{"compound": "gaseous Ru(NH2)(hfac)(CO)2", "system": "name: amidodicarbonyl(hexafluoroacetylacetonato)ruthenium", "method": "ωB97X-D3(BJ)", "net Hirshfeld charge on the Ru atom [e]": 0.45, "sum of Hirshfeld atomic charges in the amido ligand [e]": -0.13, "Hirshfeld charge on the hfac ligand [e]": -0.32, "lowest Hirshfeld charge on any carbonyl ligand [e]": -0.01, "highest q_Hirshfeld among the carbonyl ligands [e]": 0.02}